{"compound": "ScZrAu2", "space_group": "P4/mmm, No. 123", "method": "r²SCAN", "minimum scandium–gold bond distance d_min [angstrom]": 2.87, "minimum zirconium–gold bond distance d_min [angstrom]": 3.03}
{"compound": "AcRh2Al5", "space_group": "Immm, No. 71", "method": "r²SCAN", "minimum rhodium–aluminum bond distance d_min [angstrom]": 2.36, "minimum actinium–rhodium bond distance d_min [angstrom]": 3.36}
{"compound": "La3Ag3Zn8", "space_group": "Immm", "method": "r²SCAN", "shortest Zn–Zn bond length [angstrom]": 2.53, "minimum silver–zinc bond distance d_min [angstrom]": 2.65, "minimum lanthanum–zinc bond distance d_min [angstrom]": 3.13}
{"compound": "CaLaTeSe", "space_group": "R3m, No. 160", "method": "r2SCAN+rVV10", "minimum calcium–selenium bond distance d_min [angstrom]": 2.96, "minimum lanthanum–selenium bond distance d_min [angstrom]": 3.07, "minimum calcium–tellurium bond distance d_min [angstrom]": 3.14}